formula	system	method	remark	result
homogeneous gas-phase protolytic reaction between NbBr5 and HCl producing NbBr4Cl and HBr	-	PBE0-D3(BJ)//ωB97X-D3(BJ)	the same calculation in ωB97M-V missed its lab check on transition metals' reaction enthalpies	molar reaction enthalpy Δ_rH at T = 298 K 1.7 kJ/mol
gas-phase reaction P(CH3)3 → P(CH3)2 + CH3	-	r2SCAN+rVV10//PBE0-D3(BJ)	-	enthalpy change for the reaction at 298 K 283.2 kJ/mol
gas-phase reaction BMe2(NHEt) → BHMe2 + HN=CHMe	-	r2SCAN-D4//PBE0-D3(BJ)	not checked against measurements	ΔH(298 K) of reaction 227.0 kJ/mol
gas-phase conversion of AlH(CH3)2 to AlH(SiCl3)(CH3) via silylation by Si2Cl6 with release of SiCl3CH3	-	r2SCAN-D4//ωB97X-D3(BJ)	not checked against measurements	molar reaction enthalpy Δ_rH at T = 298 K -29.0 kJ/mol
gas-phase reaction Te(NEt2)2 + NH3 → Te(NH2)(NEt2) + HNEt2	-	r2SCAN-D4//PBE0-D3(BJ)	not checked against measurements	ΔH(298 K) of reaction 5.0 kJ/mol
gas-phase reaction GeH3(nPr) → GeH4 + propene	-	r2SCAN-D4//PBE0-D3(BJ)	not checked against measurements	ΔH(298 K) of reaction 100.4 kJ/mol
gas-phase reaction SiH2(NMe2)2 → Si(NMe2)2 + H2	-	r2SCAN-D4//PBE0-D3(BJ)	-	ΔH(298 K) of reaction 138.7 kJ/mol
the gas-phase reaction InBr3 + H2S → InBr2(SH) + HBr	-	CCSD(T)//PBE0-D3(BJ)	not checked against measurements	ΔH(298 K) of reaction 36.1 kJ/mol
gas-phase reaction Si(NEtMe)4 → SiH(NEtMe)3 + MeN=CHMe	-	PBE0-D3(BJ)	not checked against measurements	ΔH(298 K) of reaction 153.4 kJ/mol; reaction entropy at a temperature of 298 K and a pressure of 1 bar 207 J/(mol K)
gas-phase reaction GeMe3(nBu) → GeHMe3 + C4H8	C4H8: 1-butene	ωB97M(2)//PBE0-D3(BJ)	not checked against measurements	ΔH(298 K) of reaction 110.0 kJ/mol
gas-phase oxidative addition Rh(C2H4)Cp + Si2H6 → Rh(C2H4)(SiH3)2Cp	-	r2SCAN-D4//ωB97X-D3(BJ)	the same calculation in ωB97M-V missed its lab check on transition metals' reaction enthalpies	molar reaction enthalpy Δ_rH at T = 298 K -233.5 kJ/mol
gas-phase reaction LaMe3 + NH3 → LaMe2(NH2) + CH4	-	ωB97M(2)//PBE0-D3(BJ)	not checked against measurements	ΔH(298 K) of reaction -122.5 kJ/mol
gas-phase reaction Ni(EtCp)2 → NiH(EtCp) + cyclo[C(CHCH3)CHCHCHCH]	-	RPBE//PBE0-D3(BJ)	not checked against measurements	enthalpy change for the reaction at 298 K 189.6 kJ/mol
the gas-phase ligand exchange MoBr4 + Al(CH3)2Cl → MoBr3Cl + Al(CH3)2Br	-	CCSD(T)//ωB97X-D3(BJ)	not checked against measurements	molar reaction enthalpy Δ_rH at T = 298 K 10.9 kJ/mol
oxidative addition step Ir(acac)(CO) (g) + HCl (g) → IrH(acac)Cl(CO) (g)	acac: acetylacetonate	ωB97M-V//ωB97X-D3(BJ)	this method missed its lab check on transition metals' reaction enthalpies	molar reaction enthalpy Δ_rH at T = 298 K -202.8 kJ/mol; ΔG of reaction at 100 °C and 1 bar -149.5 kJ/mol; ΔG of reaction at 200 °C and 1 bar -134.9 kJ/mol; ΔG of reaction at 300 °C and 1 bar -120.4 kJ/mol; ΔG of reaction at 400 °C and 1 bar -106.0 kJ/mol
gas-phase reaction AsH2(iBu) → AsH + isobutane	-	PBE0-D3(BJ)	not checked against measurements	ΔH(298 K) of reaction 124.1 kJ/mol; reaction entropy at a temperature of 298 K and a pressure of 1 bar 136 J/(mol K)